According to PBEsol ΔSCF on r2SCAN+rVV10 geometries, a surface Al atom (bonded to 9 Al, and to C of the adsorbate; level with the adsorbate-free surface's top heavy atom) beside the adsorbed product of the step CCTBA → CO* + C11H10Co2O5* (CCTBA dissociates at its Co-C bond) on clean (111) surface of aluminum (surface concentration Γ = 0.91 nm⁻²) (remark: its lab check passed, but had no case like this; the product may have lower forms) has a BE(Al 2p3/2) relative to the Fermi edge with single-line experimental calibration of 72.89 eV and a ΔE_B(Al 2p3/2) relative to the substrate line of 0.25 eV.
According to HSE06 ΔSCF on r2SCAN+rVV10 geometries, a surface Al atom (bonded to 3 O, and to N of the adsorbate; 0.4 Å above the adsorbate-free surface's top heavy atom; Al-O 1.72 to 1.73 Å, Al-adsorbate N 1.99 Å) beside intact adsorbed Ta(NMe2)5 on bare α-Al2O3(0001) (coverage 0.73 per nm²) (remark: its lab check passed, but had no case like this; partly dissociated, with a bond stretched by over 18%; its calibration, in a metal, may not carry over; at best metastable, as a reacted form is lower) has an Al 2p3/2 binding energy (referenced to the vacuum level of the adsorbate-free surface, calibrated to one measured line) of 77.96 eV.